## InGaZnO4 (amorphous), Zn atom (with a share of the trapped electrons; neighbours O at 2.05, 2.16, 2.17 and 2.24 Å; nearest metal Ga at 2.58 Å; 1.93 Å from the defect) at an O vacancy (charge 0; the missing O was bonded to 2 Ga and 1 Zn; nearest metals Ga at 1.3 Å, Zn at 1.9 Å, Ga at 2.5 Å, Ga at 3.1 Å and Zn at 3.4 Å)
HSE06 ΔSCF on r²SCAN geometries results
remark: not checked against measurements; a learned potential made the glass
Zn 2p XPS binding energy shift vs. the mean over Zn atoms in the defect-free film: -0.54 eV